SnSrBr4 (space group P4/nmm, tetragonal), at 4 GPa; r2SCAN+rVV10; volume 27.3 Å³/atom
barium carbonate (space group P63/mmc, hexagonal); PBE0; computed smallest direct gap 6.778 eV
HfAl2SrO6 (space group R32, rhombohedral); DFT (PBEsol) (remark: doubtful); hole mass (harmonic mean over directions) 1.064 m_e
rutile hafnia (space group P42/mnm, tetragonal), +3% biaxial strain in the (001) plane; HSE06@PBE; computed band gap 5.53 eV; vs measured: unstrained HfO2 (phase not stated): band gap 5.68 eV